DFT results

DFT-r2SCAN gives an O atom (neighbours Ga at 1.80 Å (which has 4 O), In at 2.04 Å (5 O), In at 2.29 Å (6 O); 2.56 Å from the defect) at an O vacancy holding one H (charge -1; as H on metal; the missing O was bonded to 3 In; nearest metals In at 1.7 Å, In at 2.1 Å, In at 2.3 Å, Ga at 3.0 Å and Zn at 3.1 Å) in a-In–Ga–Zn–O with cation ratio In:Ga:Zn = 4:2:3 (remark: such values missed their lab check; a learned potential made the glass; it may ionize in a larger cell; metals trap two of the electrons, and in HSE06 such forms are almost never as stable as charge +1) a NQCC C_Q for ¹⁷O of 5.60 MHz and an asymmetry η_Q of the quadrupole coupling tensor of 0.33.
DFT-r2SCAN gives an O atom (bonded to 2 In and 1 Zn; to 3 In and 1 Zn without the defect; 2.68 Å from the defect) at interstitial H (charge -1; as H on metal; nearest metals In at 1.8 Å, In at 1.9 Å, Zn at 2.8 Å, Zn at 3.0 Å and Zn at 3.3 Å) in a-InGaZnO4 at a low density of 5.24 g/cm³ (remark: such values missed their lab check; a learned potential made the glass; usually not the lowest form at this charge; includes a lasting rearrangement of the glass) a NQCC C_Q for ¹⁷O of 2.87 MHz and an asymmetry η_Q of the quadrupole coupling tensor of 0.66.
DFT-r2SCAN predicts that an O atom (of a hydroxyl; neighbours In at 2.31 Å (which has 6 O), In at 2.32 Å (6 O), In at 2.49 Å (6 O); H at 0.970 Å; 0.97 Å from the defect) at interstitial H (charge -1; as a hydroxyl; nearest metals In at 2.6 Å, In at 2.7 Å, In at 2.7 Å, In at 2.8 Å and In at 2.9 Å) in amorphous-phase In2O3 (remark: such values missed their lab check; a learned potential made the glass; it may ionize in a larger cell; metals trap two of the electrons, and in HSE06 such forms are almost never as stable as charge +1) has a NQCC C_Q for ¹⁷O of -6.15 MHz and an asymmetry η_Q of the quadrupole coupling tensor of 0.05.
HSE06 on r²SCAN geometries predicts that an O atom (bonded to 3 In and 1 Zn; 2.95 Å from the defect) at an O vacancy holding one H (charge +1; as H on metal; the missing O was bonded to 4 In; nearest metals In at 2.1 Å, In at 2.3 Å, In at 2.3 Å, In at 2.5 Å and Ga at 3.5 Å) in a-In–Ga–Zn–O with cation ratio In:Ga:Zn = 3:1:2 (remark: such values missed their lab check; a learned potential made the glass; the sign means little, as η is near 1) has a NQCC C_Q for ¹⁷O of 2.91 MHz.
HSE06 on r²SCAN geometries gives an O atom (bonded to 1 In and 2 Ga at 1.85 to 2.15 Å) in a-In–Ga–Zn–O with cation ratio In:Ga:Zn = 2:2:1 (quenched structure 7, no defects) (remark: such values missed their lab check; a learned potential made the glass) a NQCC C_Q for ¹⁷O of 5.39 MHz.
LAK on r²SCAN geometries predicts that an O atom (of a hydroxyl; neighbours In at 2.07 Å (which has 5 O), Zn at 2.15 Å (4 O); H at 0.976 Å; 0.98 Å from the defect) at an O vacancy holding two H (charge +2; as one H on metal and a hydroxyl; the missing O was bonded to 2 In and 2 Zn; nearest metals Zn at 1.9 Å, In at 2.2 Å, In at 2.2 Å, Zn at 2.6 Å and Zn at 3.5 Å) in a-In–Ga–Zn–O with cation ratio In:Ga:Zn = 2:1:1 (remark: such values missed their lab check; a learned potential made the glass) has a NQCC C_Q for ¹⁷O of -5.89 MHz and an asymmetry η_Q of the quadrupole coupling tensor of 0.73.
HSE06 on r²SCAN geometries gives an O atom (bonded to 1 In and 3 Zn; 3.29 Å from the defect) at an O vacancy holding one H (charge -1; as H on metal; the missing O was bonded to 1 In, 1 Ga and 2 Zn; nearest metals Zn at 2.1 Å, In at 2.3 Å, Zn at 2.3 Å, Ga at 2.5 Å and Ga at 3.4 Å) in a-In–Ga–Zn–O with cation ratio In:Ga:Zn = 1:1:2 (remark: such values missed their lab check; a learned potential made the glass; metals trap two of the electrons, and in HSE06 such forms are almost never as stable as charge +1; includes a lasting rearrangement of the glass; the sign means little, as η is near 1) a NQCC C_Q for ¹⁷O of -3.82 MHz.